{"compound": "CaCuSb", "space_group": "P6₃/mmc, #194", "method": "r2SCAN", "Ca c-axis RMS displacement at 298 K [Å]": 0.102, "square root of the mean-square displacement (MSD) of Ca along an axis normal to c at 298 K [Å]": 0.106, "Cu c-axis RMS displacement at 298 K [Å]": 0.153, "square root of the mean-square displacement (MSD) of Cu along an axis normal to c at 298 K [Å]": 0.093, "Sb c-axis RMS displacement at 298 K [Å]": 0.111, "square root of the mean-square displacement (MSD) of Sb along an axis normal to c at 298 K [Å]": 0.079}
{"compound": "ZnNiAl₄O₈", "space_group": "R3m, #160", "method": "r2SCAN+U", "O c-axis RMS displacement at 298 K [Å]": 0.066, "square root of the mean-square displacement (MSD) of O along an axis normal to c at 298 K [Å]": 0.065}
{"compound": "CaAlSiH", "space_group": "P3m1, #156", "method": "r2SCAN", "H c-axis RMS displacement at 298 K [Å]": 0.139, "square root of the mean-square displacement (MSD) of H along an axis normal to c at 298 K [Å]": 0.164}
{"compound": "Ba₂CuIrO₆", "space_group": "I4/m, #87", "method": "r2SCAN", "Ba c-axis RMS displacement at 298 K [Å]": 0.089, "square root of the mean-square displacement (MSD) of Ba along an axis normal to c at 298 K [Å]": 0.077, "Cu c-axis RMS displacement at 298 K [Å]": 0.108, "square root of the mean-square displacement (MSD) of Cu along an axis normal to c at 298 K [Å]": 0.066, "Ir c-axis RMS displacement at 298 K [Å]": 0.063, "square root of the mean-square displacement (MSD) of Ir along an axis normal to c at 298 K [Å]": 0.056}
{"compound": "Na₃Ba₂B₆O₁₂F", "space_group": "P6₃/m, #176", "method": "r2SCAN", "O c-axis RMS displacement at 298 K [Å]": 0.145, "square root of the mean-square displacement (MSD) of O along an axis normal to c at 298 K [Å]": 0.103, "F c-axis RMS displacement at 298 K [Å]": 0.117, "square root of the mean-square displacement (MSD) of F along an axis normal to c at 298 K [Å]": 0.121}
{"compound": "Ca4P2O", "space_group": "I4/mmm", "method": "r2SCAN", "Ca c-axis RMS displacement at 298 K [Å]": 0.103, "square root of the mean-square displacement (MSD) of Ca along an axis normal to c at 298 K [Å]": 0.111, "P c-axis RMS displacement at 298 K [Å]": 0.079, "square root of the mean-square displacement (MSD) of P along an axis normal to c at 298 K [Å]": 0.099, "O c-axis RMS displacement at 298 K [Å]": 0.160, "square root of the mean-square displacement (MSD) of O along an axis normal to c at 298 K [Å]": 0.070}
{"compound": "BaCa(CO3)2", "space_group": "P21/m", "method": "r2SCAN", "r.m.s. amplitude of vibration of barium parallel to the a axis at 298 K [Å]": 0.090, "r.m.s. amplitude of vibration of barium parallel to the b axis at 298 K [Å]": 0.098, "Ba c-axis RMS displacement at 298 K [Å]": 0.102, "r.m.s. amplitude of vibration of calcium parallel to the a axis at 298 K [Å]": 0.089, "r.m.s. amplitude of vibration of calcium parallel to the b axis at 298 K [Å]": 0.083, "Ca c-axis RMS displacement at 298 K [Å]": 0.091}
{"compound": "NaMo₂(PO₄)₃", "space_group": "C2, #5", "method": "r2SCAN+U", "r.m.s. amplitude of vibration of sodium parallel to the a axis at 298 K [Å]": 0.165, "r.m.s. amplitude of vibration of sodium parallel to the b axis at 298 K [Å]": 0.165, "Na c-axis RMS displacement at 298 K [Å]": 0.122, "r.m.s. amplitude of vibration of molybdenum parallel to the a axis at 298 K [Å]": 0.066, "r.m.s. amplitude of vibration of molybdenum parallel to the b axis at 298 K [Å]": 0.066, "Mo c-axis RMS displacement at 298 K [Å]": 0.062}
{"compound": "BaZnSi₃O₈", "space_group": "P-1, #2", "method": "r2SCAN", "r.m.s. amplitude of vibration of silicon parallel to the a axis at 298 K [Å]": 0.084, "r.m.s. amplitude of vibration of silicon parallel to the b axis at 298 K [Å]": 0.074, "Si c-axis RMS displacement at 298 K [Å]": 0.082, "r.m.s. amplitude of vibration of oxygen parallel to the a axis at 298 K [Å]": 0.121, "r.m.s. amplitude of vibration of oxygen parallel to the b axis at 298 K [Å]": 0.109, "O c-axis RMS displacement at 298 K [Å]": 0.114}
{"compound": "ZnMnGeO₄", "space_group": "Pnma, #62", "method": "r2SCAN+U", "r.m.s. amplitude of vibration of zinc parallel to the a axis at 298 K [Å]": 0.106, "r.m.s. amplitude of vibration of zinc parallel to the b axis at 298 K [Å]": 0.085, "Zn c-axis RMS displacement at 298 K [Å]": 0.079, "r.m.s. amplitude of vibration of manganese parallel to the a axis at 298 K [Å]": 0.076, "r.m.s. amplitude of vibration of manganese parallel to the b axis at 298 K [Å]": 0.086, "Mn c-axis RMS displacement at 298 K [Å]": 0.085}
{"compound": "CaYBiSe4", "space_group": "P2/m", "method": "r2SCAN+rVV10", "r.m.s. amplitude of vibration of calcium parallel to the a axis at 298 K [Å]": 0.113, "r.m.s. amplitude of vibration of calcium parallel to the b axis at 298 K [Å]": 0.099, "Ca c-axis RMS displacement at 298 K [Å]": 0.098, "r.m.s. amplitude of vibration of yttrium parallel to the a axis at 298 K [Å]": 0.088, "r.m.s. amplitude of vibration of yttrium parallel to the b axis at 298 K [Å]": 0.085, "Y c-axis RMS displacement at 298 K [Å]": 0.104}
{"compound": "Cu₂CdSiSe₄", "space_group": "I-42m, #121", "method": "r2SCAN", "Cu c-axis RMS displacement at 298 K [Å]": 0.142, "square root of the mean-square displacement (MSD) of Cu along an axis normal to c at 298 K [Å]": 0.134, "Cd c-axis RMS displacement at 298 K [Å]": 0.140, "square root of the mean-square displacement (MSD) of Cd along an axis normal to c at 298 K [Å]": 0.125, "Si c-axis RMS displacement at 298 K [Å]": 0.091, "square root of the mean-square displacement (MSD) of Si along an axis normal to c at 298 K [Å]": 0.092}
{"compound": "Sr₃EuCl₈", "space_group": "I4/mmm, #139", "method": "r2SCAN+rVV10", "Sr c-axis RMS displacement at 298 K [Å]": 0.114, "square root of the mean-square displacement (MSD) of Sr along an axis normal to c at 298 K [Å]": 0.114, "Eu c-axis RMS displacement at 298 K [Å]": 0.116, "square root of the mean-square displacement (MSD) of Eu along an axis normal to c at 298 K [Å]": 0.115, "Cl c-axis RMS displacement at 298 K [Å]": 0.123, "square root of the mean-square displacement (MSD) of Cl along an axis normal to c at 298 K [Å]": 0.123}
{"compound": "AgNi₂VS₄", "space_group": "P-42m, #111", "method": "r2SCAN", "S c-axis RMS displacement at 298 K [Å]": 0.128, "square root of the mean-square displacement (MSD) of S along an axis normal to c at 298 K [Å]": 0.123}
{"compound": "BiAlTeO₆", "space_group": "P312, #149", "method": "r2SCAN", "O c-axis RMS displacement at 298 K [Å]": 0.084, "square root of the mean-square displacement (MSD) of O along an axis normal to c at 298 K [Å]": 0.076}
{"compound": "Li4Sr3Ge2N6", "space_group": "C2/m", "method": "r2SCAN", "r.m.s. amplitude of vibration of germanium parallel to the a axis at 298 K [Å]": 0.065, "r.m.s. amplitude of vibration of germanium parallel to the b axis at 298 K [Å]": 0.062, "Ge c-axis RMS displacement at 298 K [Å]": 0.066, "r.m.s. amplitude of vibration of nitrogen parallel to the a axis at 298 K [Å]": 0.082, "r.m.s. amplitude of vibration of nitrogen parallel to the b axis at 298 K [Å]": 0.090, "N c-axis RMS displacement at 298 K [Å]": 0.081}
{"compound": "Ba₂FeSbS₅", "space_group": "Pnma, #62", "method": "r2SCAN+rVV10", "r.m.s. amplitude of vibration of barium parallel to the a axis at 298 K [Å]": 0.110, "r.m.s. amplitude of vibration of barium parallel to the b axis at 298 K [Å]": 0.102, "Ba c-axis RMS displacement at 298 K [Å]": 0.113, "r.m.s. amplitude of vibration of iron parallel to the a axis at 298 K [Å]": 0.101, "r.m.s. amplitude of vibration of iron parallel to the b axis at 298 K [Å]": 0.102, "Fe c-axis RMS displacement at 298 K [Å]": 0.100}
{"compound": "Pu₂(CN₂)₃", "space_group": "C2/m, #12", "method": "r2SCAN", "r.m.s. amplitude of vibration of plutonium parallel to the a axis at 298 K [Å]": 0.080, "r.m.s. amplitude of vibration of plutonium parallel to the b axis at 298 K [Å]": 0.079, "Pu c-axis RMS displacement at 298 K [Å]": 0.074, "r.m.s. amplitude of vibration of carbon parallel to the a axis at 298 K [Å]": 0.095, "r.m.s. amplitude of vibration of carbon parallel to the b axis at 298 K [Å]": 0.104, "C c-axis RMS displacement at 298 K [Å]": 0.076}
{"compound": "Zn3TeS2", "space_group": "Cc", "method": "r2SCAN", "r.m.s. amplitude of vibration of sulfur parallel to the a axis at 298 K [Å]": 0.093, "r.m.s. amplitude of vibration of sulfur parallel to the b axis at 298 K [Å]": 0.092, "S c-axis RMS displacement at 298 K [Å]": 0.094}
{"compound": "Nb2O3", "space_group": "C2/c", "method": "r2SCAN", "r.m.s. amplitude of vibration of niobium parallel to the a axis at 298 K [Å]": 0.050, "r.m.s. amplitude of vibration of niobium parallel to the b axis at 298 K [Å]": 0.047, "Nb c-axis RMS displacement at 298 K [Å]": 0.053, "r.m.s. amplitude of vibration of oxygen parallel to the a axis at 298 K [Å]": 0.065, "r.m.s. amplitude of vibration of oxygen parallel to the b axis at 298 K [Å]": 0.065, "O c-axis RMS displacement at 298 K [Å]": 0.068}
{"compound": "Ba2SiSe2S2", "space_group": "P21/m", "method": "r2SCAN+rVV10", "r.m.s. amplitude of vibration of selenium parallel to the a axis at 298 K [Å]": 0.135, "r.m.s. amplitude of vibration of selenium parallel to the b axis at 298 K [Å]": 0.100, "Se c-axis RMS displacement at 298 K [Å]": 0.124, "r.m.s. amplitude of vibration of sulfur parallel to the a axis at 298 K [Å]": 0.116, "r.m.s. amplitude of vibration of sulfur parallel to the b axis at 298 K [Å]": 0.191, "S c-axis RMS displacement at 298 K [Å]": 0.099}
{"compound": "KSnSb", "space_group": "P6₃mc, #186", "method": "r2SCAN+rVV10", "K c-axis RMS displacement at 298 K [Å]": 0.160, "square root of the mean-square displacement (MSD) of K along an axis normal to c at 298 K [Å]": 0.173, "Sn c-axis RMS displacement at 298 K [Å]": 0.136, "square root of the mean-square displacement (MSD) of Sn along an axis normal to c at 298 K [Å]": 0.142, "Sb c-axis RMS displacement at 298 K [Å]": 0.146, "square root of the mean-square displacement (MSD) of Sb along an axis normal to c at 298 K [Å]": 0.135}
{"compound": "Ag₂VO₂(AsO₄)", "space_group": "P-1, #2", "method": "r2SCAN", "r.m.s. amplitude of vibration of silver parallel to the a axis at 298 K [Å]": 0.176, "r.m.s. amplitude of vibration of silver parallel to the b axis at 298 K [Å]": 0.175, "Ag c-axis RMS displacement at 298 K [Å]": 0.212, "r.m.s. amplitude of vibration of vanadium parallel to the a axis at 298 K [Å]": 0.080, "r.m.s. amplitude of vibration of vanadium parallel to the b axis at 298 K [Å]": 0.107, "V c-axis RMS displacement at 298 K [Å]": 0.094}
{"compound": "GaRhF₆", "space_group": "R-3, #148", "method": "r2SCAN", "Ga c-axis RMS displacement at 298 K [Å]": 0.066, "square root of the mean-square displacement (MSD) of Ga along an axis normal to c at 298 K [Å]": 0.069, "Rh c-axis RMS displacement at 298 K [Å]": 0.061, "square root of the mean-square displacement (MSD) of Rh along an axis normal to c at 298 K [Å]": 0.063, "F c-axis RMS displacement at 298 K [Å]": 0.098, "square root of the mean-square displacement (MSD) of F along an axis normal to c at 298 K [Å]": 0.091}
{"compound": "YCuS₂", "space_group": "P2₁2₁2₁, #19", "method": "r2SCAN", "r.m.s. amplitude of vibration of sulfur parallel to the a axis at 298 K [Å]": 0.094, "r.m.s. amplitude of vibration of sulfur parallel to the b axis at 298 K [Å]": 0.088, "S c-axis RMS displacement at 298 K [Å]": 0.087}
{"compound": "CaCu5-type YCu5", "space_group": "P6/mmm", "method": "r2SCAN", "Y c-axis RMS displacement at 298 K [Å]": 0.106, "square root of the mean-square displacement (MSD) of Y along an axis normal to c at 298 K [Å]": 0.083, "Cu c-axis RMS displacement at 298 K [Å]": 0.078, "square root of the mean-square displacement (MSD) of Cu along an axis normal to c at 298 K [Å]": 0.090}
{"compound": "bulk Janus 2H-MoSeS", "method": "r2SCAN+rVV10", "Mo c-axis RMS displacement at 298 K [Å]": 0.076, "square root of the mean-square displacement (MSD) of Mo along an axis normal to c at 298 K [Å]": 0.060, "Se c-axis RMS displacement at 298 K [Å]": 0.080, "square root of the mean-square displacement (MSD) of Se along an axis normal to c at 298 K [Å]": 0.072, "S c-axis RMS displacement at 298 K [Å]": 0.080, "square root of the mean-square displacement (MSD) of S along an axis normal to c at 298 K [Å]": 0.074}
{"compound": "Mn₂IrS₄", "space_group": "P4₁22, #91", "method": "r2SCAN", "Mn c-axis RMS displacement at 298 K [Å]": 0.092, "square root of the mean-square displacement (MSD) of Mn along an axis normal to c at 298 K [Å]": 0.092, "Ir c-axis RMS displacement at 298 K [Å]": 0.068, "square root of the mean-square displacement (MSD) of Ir along an axis normal to c at 298 K [Å]": 0.070, "S c-axis RMS displacement at 298 K [Å]": 0.086, "square root of the mean-square displacement (MSD) of S along an axis normal to c at 298 K [Å]": 0.084}
{"compound": "LiMnF4·H2O", "space_group": "Pnma", "method": "r2SCAN+U", "r.m.s. amplitude of vibration of fluorine parallel to the a axis at 298 K [Å]": 0.116, "r.m.s. amplitude of vibration of fluorine parallel to the b axis at 298 K [Å]": 0.110, "F c-axis RMS displacement at 298 K [Å]": 0.130}
{"compound": "ThCu₂P₂", "space_group": "P-3m1, #164", "method": "r2SCAN", "Th c-axis RMS displacement at 298 K [Å]": 0.073, "square root of the mean-square displacement (MSD) of Th along an axis normal to c at 298 K [Å]": 0.068, "Cu c-axis RMS displacement at 298 K [Å]": 0.096, "square root of the mean-square displacement (MSD) of Cu along an axis normal to c at 298 K [Å]": 0.105, "P c-axis RMS displacement at 298 K [Å]": 0.074, "square root of the mean-square displacement (MSD) of P along an axis normal to c at 298 K [Å]": 0.078}
{"compound": "BaO₂", "space_group": "C2/c, #15", "method": "r2SCAN", "r.m.s. amplitude of vibration of barium parallel to the a axis at 298 K [Å]": 0.090, "r.m.s. amplitude of vibration of barium parallel to the b axis at 298 K [Å]": 0.086, "Ba c-axis RMS displacement at 298 K [Å]": 0.090, "r.m.s. amplitude of vibration of oxygen parallel to the a axis at 298 K [Å]": 0.114, "r.m.s. amplitude of vibration of oxygen parallel to the b axis at 298 K [Å]": 0.121, "O c-axis RMS displacement at 298 K [Å]": 0.125}
{"compound": "Ti₂GeSi", "space_group": "P2₁/m, #11", "method": "r2SCAN", "r.m.s. amplitude of vibration of silicon parallel to the a axis at 298 K [Å]": 0.065, "r.m.s. amplitude of vibration of silicon parallel to the b axis at 298 K [Å]": 0.061, "Si c-axis RMS displacement at 298 K [Å]": 0.069}